Computed values

Task: estimate the r2SCAN+SOC result for As on the Si site (site 5 of 8) in GeSi4C2 (Cm, #8) (sublattice concentration 1/24).
Answer: density of states within about 0.4 eV of the Fermi level 0.171 states/eV per atom

Task: estimate the OFR2 result for AuZr2C (P6_3/mmc, #194).
Answer: density of states within about 0.4 eV of the Fermi level 0.706 states/eV per atom

Q: What does DFT-LDA give for a neutral Ca self-interstitial in Zn2Ag5Ca2 (P4/mmm, #123) (36-atom supercell)?
A: The density of states within about 0.4 eV of the Fermi level is 0.401 states/eV per atom.

Q: What does optB86b-vdW give for Ti on the Ru site in RuYSi (P4/nmm, #129) (sublattice concentration 1/8)?
A: The density of states within about 0.4 eV of the Fermi level is 0.740 states/eV per atom.

Task: estimate the HSE result for W on the Pt site in PtTe (R-3m, #166) (sublattice concentration 1/14).
Answer: density of states within about 0.4 eV of the Fermi level 0.360 states/eV per atom

Q: What does SCAN+rVV10 give for a neutral Ge-on-Pt antisite in GaPtGe (F-43m, #216) (24-atom supercell)?
A: The density of states within about 0.4 eV of the Fermi level is 0.291 states/eV per atom.

Task: estimate the GGA-PBEsol result for a neutral missing Al atom in AlNiRu2Ti2 (P3m1, #156) (36-atom supercell).
Answer: density of states within about 0.4 eV of the Fermi level 0.647 states/eV per atom

Q: What does r²SCAN give for Ag on the Pd site (12-fold site) in AlPd5Y (P4/mmm, #123) (sublattice concentration 1/20)?
A: The density of states within about 0.4 eV of the Fermi level is 0.276 states/eV per atom.

Q: What does r²SCAN give for Pd on the Pt site in Pt3Ru3MoTa (P-6m2, #187) (sublattice concentration 1/9)?
A: The density of states within about 0.4 eV of the Fermi level is 0.596 states/eV per atom.

Q: What does r2SCAN+rVV10 give for AgZr2Hf (P4/mmm, #123)?
A: The density of states within about 0.4 eV of the Fermi level is 0.823 states/eV per atom.

Q: What does HSE give for Cd on the Mg site (next to 1 Mg, 9 Ni, 3 Rh and 3 Y) in Ni7RhYMg3 (Cm, #8) (sublattice concentration 1/9)?
A: The density of states within about 0.4 eV of the Fermi level is 0.637 states/eV per atom.

Task: estimate the HISS result for Ge on the Sb site in Pd2TiSb (P4/mmm, #123) (sublattice concentration 1/8).
Answer: density of states within about 0.4 eV of the Fermi level 0.402 states/eV per atom

Task: estimate the r²SCAN result for a neutral missing Rh atom (site 3 of 4) in PtRh9Ru2 (P4/mmm, #123) (48-atom supercell).
Answer: density of states within about 0.4 eV of the Fermi level 1.213 states/eV per atom

Task: estimate the HSE06+D3(BJ) result for a neutral Se vacancy (site 4 of 7) in SnPt3SSe7 (P3m1) (36-atom cell).
Answer: density of states within about 0.4 eV of the Fermi level 0.150 states/eV per atom

Q: What does DFT-LDA give for Bi on the Se site (site 2 of 3) in PdTa2Se6 (C2/m, #12) (sublattice concentration 1/18)?
A: The density of states within about 0.4 eV of the Fermi level is 0.302 states/eV per atom.

Q: What does r²SCAN give for Zr on the Ti site in ZnPdTi2 (I4/mmm, #139) (sublattice concentration 1/18)?
A: The density of states within about 0.4 eV of the Fermi level is 1.079 states/eV per atom.

Q: What does r2SCAN+rVV10 give for a neutral In-on-Ca antisite in Sn2In3CoCa3 (P-62m, #189) (27-atom supercell)?
A: The density of states within about 0.4 eV of the Fermi level is 0.321 states/eV per atom.

Q: What does r2SCAN-L give for Cu2La2O5 (Pbam, #55)?
A: The density of states within about 0.4 eV of the Fermi level is 0.250 states/eV per atom.

Task: estimate the r2SCAN+SOC result for Al on the Ga site in GaZnTi6 (Pm-3, #200) (sublattice concentration 1/4).
Answer: density of states within about 0.4 eV of the Fermi level 1.089 states/eV per atom

Q: What does DFT-LDA give for Sc4SbTeSe2 (P2/m, #10)?
A: The density of states within about 0.4 eV of the Fermi level is 0.497 states/eV per atom.

Task: estimate the SOGGA result for Zr on the W site in CoRhW2 (I4/mmm, #139) (sublattice concentration 1/16).
Answer: density of states within about 0.4 eV of the Fermi level 0.684 states/eV per atom

Q: What does HSEsol give for C substituting for B in TbRh3B2 (P6/mmm) (1 in 12)?
A: The density of states within about 0.4 eV of the Fermi level is 0.291 states/eV per atom, the spin polarisation near the Fermi level is -1.42 %, the net spin moment of the cell is 36.04 μB and the largest spin moment on one atom is 6.061 μB.

Q: What does GGA-PBEsol give for Sn4InCu3Sr2 (C222, #21)?
A: The density of states within about 0.4 eV of the Fermi level is 0.317 states/eV per atom.

Q: What does SOGGA give for Sc on the Nb site in FeCr3Nb2 (R-3m, #166) (sublattice concentration 1/8)?
A: The density of states within about 0.4 eV of the Fermi level is 1.208 states/eV per atom, the spin polarisation near the Fermi level is 10.54 %, the net spin moment of the cell is 6.64 μB and the largest spin moment on one atom is 1.429 μB.